DFT results

[GGA-PBEsol] OH-terminated amorphous SiO2 (4.1 OH nm⁻²), band of the Si-O stretch of O bonded to Hf and Si (one mode per cell) at the reacting site before the step O-H* + O-HfCl3* → (O)2HfCl2* + HCl (earlier: HfCl4 binds at O-H and loses Cl as HCl), simulation cell of 1.5 nm² (remark: not checked against measurements; one small patch, and a learned potential made the glass): surface-normal component of the infrared intensity per cell = 300 km/mol